{"formula": "cubic indium sesquioxide", "case": "O self-interstitial neighboring a Ti atom occupying an In lattice site, charge 0, spin 1/2, on the In site with 6 O at a mean 2.19 Å, about C1 symmetry, nucleus: In with 6 O at 2.12 to 2.27 Å, 2.64 Å from the atom with the most spin", "xc": "HSE06 hybrid DFT", "remark": "this charge is never the stable one; the isotropic part lacks core polarization", "¹¹⁵In isotropic hyperfine constant [MHz]": -65.3, "anisotropic ¹¹⁵In hyperfine interaction constant b (A∥ = a + 2b) [MHz]": 1.73}